DFT results

* BaTa2S6 in C2/m: PET-MAD-S 1.6 (machine-learned potential) cell volume per atom 26.9 Å^3/atom
* (110) Ga3PAs2 surface in C222_1, slab thickness = 5.3 Å: r2SCAN (remark: doubtful: the cells may differ in a second way, such as a distortion that only some of them made, so their differences needn't come from the stated change) ionization potential 4.94 eV
* Ba8La in I4/mmm, (100) surface, 12.6 Å film: WC density of states within about 0.2 eV of the Fermi energy 1.309 states/eV per atom
* Si2CGe in Cmm2, neutral vacant C site (Va_C) (site 2 of 2), 32 atoms per supercell: optB88-vdW density of states within about 0.4 eV of the Fermi energy 0.107 states/eV per atom
* ZnCd4Se2S3 in C2: MN12-SX median energy of optical transitions 6.343 eV
* Al8As7Sb in Cm, neutral Al interstitial, 48-atom cell, from the pure elements: mBEEF (remark: doubtful: it includes the strain energy of another functional's geometry) ΔEf 3.57 eV
* Ti3Co3NiPtAl2 in Cm: PET-OMat-S (machine-learned potential) transverse sound velocity vt of the polycrystalline aggregate 2.648 km s⁻¹, Debye characteristic temperature from elastic data 373.4 K
* RbPdF6 in R-3m: HSE06 (remark: doubtful: the cells may be in different spin or electronic states, so their differences needn't come from the stated change) density of states within about 0.2 eV of the Fermi energy 0.737 states/eV per atom
* Th5Pb4 in P63/mcm, Bi substituting for Pb (8-fold site), 1 in 16: r2SCAN+SOC density of states within about 0.4 eV of the Fermi energy 0.737 states/eV per atom
* (100) ordered Sc0.5In0.5N surface in Pmma, slab thickness = 11.3 Å: LAK (remark: doubtful: the gap is so narrow that the bands may be crossed or inverted) theoretical lowest direct band-gap energy E_dir 0.147 eV
* Sr2HgO2Br2 in C2/m: HSE06 cell parameter a 12.01 angstrom, lattice constant b 4.051 angstrom, c-axis lattice parameter 8.141 angstrom
* PtAl, slab cut parallel to the (110) plane, ca. 9 Å thick: PBEsol theoretical bandgap energy 0.00 eV
* (100) Zr4Ag3 surface in I4/mmm, slab thickness = 6.7 Å: r2SCAN+SOC (remark: doubtful: it includes the strain energy of another functional's geometry) surface energy γ 1.74 J m⁻²
* (11-20) BaCa2Br6 surface in P-31m, slab thickness = 14.7 Å: r2SCAN ionization potential 7.25 eV
* RuRh4Pt7 in P-3m1: LDA formation energy from the elements 0.02 eV per atom
* Co3Ni3Cu in P6_3/m, neutral Ni antisite on the Cu site (Ni_Cu), supercell size: 28 atoms, reference: pure elements: LDA (remark: doubtful: it includes the strain energy of another functional's geometry) ΔEf -0.36 eV